We ran Boltzmann equation in r2SCAN on thorium titanate (space group #15) and found that its coherence fraction κC/(κP + κC) at 300 K from r2SCAN BTE calculations is 14.06 %, its anisotropy factor κ_lat(max)/κ_lat(min) at T = 300 K from the BTE with the r2SCAN meta-GGA is 1.76, its lowest directional κL at 300 K (r2SCAN) is 3.18 W/mK, its average phonon broadening relative to mode frequency at 300 K from the BTE with the r2SCAN functional is 3.03 % and its lattice thermal conductivity (κxx + κyy + κzz)/3 at 300 K (r2SCAN, BTE) is 4.24 W/mK.

We ran Boltzmann equation in the hybrid HSE06, with Cu's mass set to 16 on BaCu₂O₂ (space group #141) (temperature: 150, mass of: Cu, mass: 16.0) and found that its orientationally averaged κph at T = 150 K from the BTE with HSE06 force constants and an artificial mass for one element is 6.41 W/mK, its isotopically pure κ_lat at 150 K (orientational average, phonon BTE, HSE06, mass substitution on one element) is 6.55 W/mK, its phonon ⟨Γ/ω⟩ at 150 K (HSE06, BTE, modified mass for one element) is 2.69 %, its off-diagonal share of the phonon thermal conductivity at 150 K in an HSE06 BTE calculation with the mass of one atomic species changed is 4.16 %, its 4ph share of the total scattering rate of heat-carrying phonons at 150 K (HSE06 phonon BTE, mass substitution on one element) is 12.8 % and its phonon mean free path at 50% cumulative lattice thermal conductivity at 150 K (BTE, HSE06, one element's mass changed) is 45.0 nm.

When Mg₃NiO₄ (space group #221) (transition: Néel) is calculated with r2SCAN linear response, the Néel temperature in the mean-field approximation (linear response) is 666 K, the paramagnetic Curie temperature θp from linear-response theory is -681 K, the magnon band width W_mag (linear-response method) is 196 meV and the spin-wave speed c from linear-response exchange parameters is 72.0 km s⁻¹.

We ran a photodiode's simulation (drift-diffusion, with HSE06's gap and AMSET on r2SCAN's bands) on LuScN₂ (space group #166) and found that its photodiode quantum efficiency (QE) at 355 nm is 100 %.

We ran r2SCAN on Ba3Yb2O5Te (space group P4/mmm) (remark: the magnetic order is undecided) and found that its largest atom-resolved magnetic moment is 0.91 μB, its saturation magnetization is 0.00 T and its ferromagnetic stabilization energy relative to the lowest competing magnetic order is 0.0 meV per magnetic atom.

We ran r2SCAN on ZnIn₂GeN₄ (space group #7) and found that its formation energy from the elements is -0.20 eV atom⁻¹.

We ran r2SCAN on AgCuCdSiTe₄ (space group #82) (temperature: 300) and found that its c-axis lattice thermal conductivity at 300 K from the Boltzmann transport equation with r2SCAN is 2.09 W/mK.

We ran the bands' velocities (r2SCAN, with PBEsol's spin-orbit correction) on Cu3HfTe4 (space group P-43m) and found that its r2SCAN plasma energy including any spin-orbit correction is 2.17 eV.

We ran r2SCAN+rVV10 on Hf6PtC4 (space group C2/m) and found that its ρ_calc is 13.26 g/cm³, its energy above the lowest-energy combination of other phases is 324 meV/atom, its E_coh is 7.77 eV atom⁻¹ and its DOS(EF) is 0.35 per eV per atom.

We ran r2SCAN on Sc₄AsTe₃ (space group #194) and found that its formation energy from the elements is -1.44 eV atom⁻¹.

When MoSi (space group #198) is calculated with r2SCAN, the superconducting gap variation across the Fermi surface (r2SCAN, SOC-corrected where applicable) is 14 %, the defect-free London length λL calculated with r2SCAN, including the spin-orbit correction if any is 73 nm, the ξ0 (clean limit, r2SCAN + any SOC correction) is 19 nm, the r2SCAN λ⟨ω²⟩ with spin-orbit correction where applied is 418 meV² and the α²F-weighted log-average phonon energy from r2SCAN, including any correction for SOC is 15.6 meV.

We ran r2SCAN on V3Au2 (space group I4/mmm) and found that its ρ_calc is 11.95 g/cm³, its energy above the lowest-energy combination of other phases is 16 meV/atom, its E_coh is 4.27 eV atom⁻¹ and its DOS(EF) is 0.68 per eV per atom.